DFT results

r2SCAN predicts that Li₂EuGeSeS₃ (space group Cm, no. 8) has a nearest neighbours (Ge–S) of 2.22 Å, a nearest neighbours (Ge–Se) of 2.35 Å, a nearest neighbours (Li–S) of 2.43 Å and a nearest neighbours (Eu–S) of 3.08 Å.

r2SCAN gives Mg₂Ir₅AlSi₂ (space group P4/mbm, no. 127) a nearest neighbours (Ir–Si) of 2.34 Å, a nearest neighbours (Ir–Al) of 2.61 Å and a nearest neighbours (Mg–Si) of 2.68 Å.

r²SCAN+rVV10 gives Tl₂In₃GaI₆ (space group C2/m, no. 12) a nearest neighbours (Ga–I) of 3.26 Å, a nearest neighbours (In–I) of 3.39 Å and a nearest neighbours (Tl–I) of 3.43 Å.

r2SCAN gives pentabismuth heptaoxide nitrate (space group P2₁/c, no. 14) a nearest neighbours (N–O) of 1.24 Å and a nearest neighbours (Bi–O) of 2.06 Å.

r2SCAN gives La₂PdGe₃ (space group Imm2, no. 44) a nearest neighbours (Pd–Ge) of 2.46 Å, a nearest neighbours (Ge–Ge) of 2.48 Å, a nearest neighbours (La–Ge) of 3.22 Å and a nearest neighbours (La–Pd) of 3.26 Å.

r²SCAN+rVV10 predicts that Cs₂Hg₃Br₈ (space group Cm, no. 8) has a nearest neighbours (Hg–Br) of 2.50 Å and a nearest neighbours (Cs–Br) of 3.58 Å.

r2SCAN gives TaWPd₆ (space group Pmm2, no. 25) a nearest neighbours (Pd–Pd) of 2.70 Å, a nearest neighbours (Ta–Pd) of 2.72 Å and a nearest neighbours (W–Pd) of 2.72 Å.

r2SCAN predicts that CaMg₁₄Zr (space group P6̄m2, no. 187) has a nearest neighbours (Mg–Mg) of 3.11 Å, a nearest neighbours (Mg–Zr) of 3.12 Å and a nearest neighbours (Ca–Mg) of 3.25 Å.